Computed values

According to optB88-vdW//rev-vdW-DF2, the reaction TiCpCl3* → Ti(cyclo[CCHCHCHCH])Cl3* + H* on Al-terminated Al3Ti(110) (remark: the same calculation in rev-vdW-DF2 missed its lab check) has an intrinsic activation energy of the surface step, from the adsorbed reactant of 1.14 eV and an E$_a$,app (from the gas-phase reactant) of 0.07 eV.

According to optB88-vdW//rev-vdW-DF2, CH$_3$OH(a) → CH$_2$OH(a) + H(a) on the Rh(111) facet (remark: the same calculation in rev-vdW-DF2 missed its lab check) has an intrinsic activation energy of the surface step, from the adsorbed reactant of 0.79 eV and an E$_a$,app (from the gas-phase reactant) of 0.10 eV.

At the rev-vdW-DF2 level, decomposition of surface-bound CH into carbon and H adatoms on Ru(10-11) (remark: this method missed its lab check) shows an intrinsic activation energy of the surface step, from the adsorbed reactant of 0.90 eV.

According to RPBE//rev-vdW-DF2, the surface reaction CH$_3$Cl_ads → CH$_3$_ads + Cl_ads on TiN(100), N/Ti termination (remark: a structure isn't fully relaxed; the reactant is unbound in this method, so this means little) has an intrinsic activation energy of the surface step, from the adsorbed reactant of 0.42 eV.

According to optB88-vdW//rev-vdW-DF2, the reaction CCHCHCC* → CHCC* + CHC* on Mo(111) (remark: the same calculation in rev-vdW-DF2 missed its lab check; a much lower path may exist) has an intrinsic activation energy of the surface step, from the adsorbed reactant of 1.29 eV.

According to RPBE//rev-vdW-DF2, the reaction CF3CHO* → CF3CO* + H* on Ir(111) (remark: the saddle is mainly another motion than the bond's breaking) has an intrinsic activation energy of the surface step, from the adsorbed reactant of 0.09 eV and an E$_a$,app (from the gas-phase reactant) of 0.07 eV.

According to RPBE//rev-vdW-DF2, the reaction MoO2(NH3)Cl2* → MoO2(NH2)Cl2* + H* on Mo/N-terminated β-Mo2N(001) (remark: only an estimate, as no saddle converged) has an intrinsic activation energy of the surface step, from the adsorbed reactant of 2.14 eV.

At the r2SCAN+rVV10//rev-vdW-DF2 level, the reaction NiCl* → Ni* + Cl* on Al/Ni-terminated NiAl(110) precovered with 7.5 Al(CH3) per nm² (0.94 nm² cell) (remark: the same calculation in rev-vdW-DF2 missed its lab check on clean surfaces' barriers; the layer rearranges into a higher form than its reference, and a lower one may exist; an adsorbed state may be short-lived; the barrier may be too high, as the path starts above the reactants' lowest state; a reactant or product has no intact minimum) shows an intrinsic activation energy of the surface step, from the adsorbed reactant of 1.07 eV.

At the optB88-vdW//rev-vdW-DF2 level, cyclo[C(CH$_2$CH$_3$)(SiI$_2$)CHCHCHCH]* → cyclo[C(CH$_2$CH$_3$)(SiI)CHCHCHCH]* + I* on δ-Ni$_2$Si(100) with Ni termination, lattice axes ordered b < a < c (remark: the same calculation in rev-vdW-DF2 missed its lab check) shows an intrinsic activation energy of the surface step, from the adsorbed reactant of 0.17 eV.

At the rev-vdW-DF2 level, CH$_3$C(CH$_2$)N* dissociation into CH$_3$CN* and CH$_2$* on the Ni/Si-terminated NiSi(111) surface (remark: this method missed its lab check; the surface itself rearranges) shows an intrinsic activation energy of the surface step, from the adsorbed reactant of 1.63 eV.

At the r2SCAN+rVV10//rev-vdW-DF2 level, the reaction star-C4* → CCC* + C* on Al/Rh-terminated RhAl(110) (star-C4: three bare carbon atoms around a fourth) (remark: the same calculation in rev-vdW-DF2 missed its lab check) shows an intrinsic activation energy of the surface step, from the adsorbed reactant of 0.81 eV.

At the r2SCAN+rVV10//rev-vdW-DF2 level, the reaction SiH2SiH2* → 2 SiH2* on Si/Ti-terminated C54-TiSi2(131) (axes a < b < c) (remark: the same calculation in rev-vdW-DF2 missed its lab check; the saddle has no imaginary mode on a rigid slab; the barrier may be too low, as DFT didn't follow the whole path) shows an intrinsic activation energy of the surface step, from the adsorbed reactant of 0.22 eV.

According to r2SCAN+rVV10//rev-vdW-DF2, the dissociation of adsorbed Ta(HCl)(NH)Cl$_3$ to adsorbed Ta(NH)Cl$_3$ and HCl on N-terminated ε-TaN(10-11) (remark: the same calculation in rev-vdW-DF2 missed its lab check; a reactant or product has no intact minimum) has an intrinsic activation energy of the surface step, from the adsorbed reactant of 0.07 eV.

According to optB88-vdW//rev-vdW-DF2, the reaction Al(N(CH3)2)(Me-amd)* → Al(N(CH3)2)* + Me-amd* on Al-terminated RuAl(100) (Me-amd: N,N'-dimethylacetamidinate) (remark: the same calculation in rev-vdW-DF2 missed its lab check) has an intrinsic activation energy of the surface step, from the adsorbed reactant of 0.32 eV.

According to r2SCAN+rVV10//rev-vdW-DF2, the reaction ScBr3* → ScBr2* + Br* on Al/Sc-terminated Al3Sc(111) (remark: the same calculation in rev-vdW-DF2 missed its lab check) has an intrinsic activation energy of the surface step, from the adsorbed reactant of 0.87 eV and an E$_a$,app (from the gas-phase reactant) of -2.49 eV.

At the RPBE//rev-vdW-DF2 level, SiCl$_3$I(ads) → SiCl$_2$I(ads) + Cl(ads) on Si-terminated CoSi$_2$(111) (remark: the reactant is unbound in this method, so this means little) shows an intrinsic activation energy of the surface step, from the adsorbed reactant of 1.38 eV.